DFT results

At the MS-PBEl level, monoclinic Sn2VSe6 (C2/m) (+3% uniaxial strain parallel to [010]) shows a net moment of 0.1 μB per atom.

At the PBEsol level, monoclinic Cu4KRbCl4I2 (Pm) (+1.5% biaxial strain parallel to (100)) shows a mean electron mass of 0.36 electron masses.

At the vdW-DF2 level, tetragonal Sr4Sb2O (I4mm) shows a volume of 33 Å³ per atom.

At the r²SCAN+SOC level, orthorhombic SnInAl2Cu2Sc2 (Cmmm) ((100) in-plane biaxial strain of +2.25%, no out-of-plane cell relaxation) shows a density of states within about 0.2 eV of the Fermi level of 0.431 states/eV per atom.

According to BEEF-vdW, triclinic GaS2 (P-1) has a shear modulus (Hill average) of 10.46 GPa, a Young's modulus (Hill average) of 25.98 GPa and a Poisson's ratio (Hill average) of 0.242.

According to PBEsol, tetragonal Ru5Co4Nb (P4/mmm) has a net moment of 0.3 μB per atom.

At the LDA level, PdPbCl6 (R-3m) (remark: doubtful: it relaxed to a cell whose proportions differ from the given one's by over 8%; without LO-TO splitting) shows a top optical phonon of 343 cm⁻¹.

At the BLYP level, Mn6Ga2C (Fm-3m) (remark: doubtful: it includes the strain energy of another functional's geometry) shows an energy of formation of 0.0 eV per atom.